DFT results

Calculations on Cu₆MgGe [Cmmm] (P4/mmm order) with HSE yield a near-Fermi-level density of states (DOS, window half-width ≈ 0.4 eV) of 0.220 states/eV per atom. With HSE, we obtain for Pb3Ge2Sn [I-4m2] (-0.75% biaxial strain in the (001) plane) a near-Fermi-level density of states (DOS, window half-width ≈ 0.2 eV) of 0.185 states/eV per atom. Calculations on NiIrPt₄Al₈ [P2/m] with GGA-PBEsol yield a Debye temperature from elastic constants of 380.1 K. Calculations on KAu₂P [I4̄2d] (+1.5% biaxial strain in the (001) plane) with GGA-PBEsol yield a me* of 0.13 m₀.